First-principles data

Crystal, Space group, Method, Computed minimum vertical gap between the valence and conduction bands [eV], Computed electronic band gap Eg with SOC included [eV]
tetragonal CrSnAsO₆, "P4₂nm, #102", HSE06, 3.76, 3.59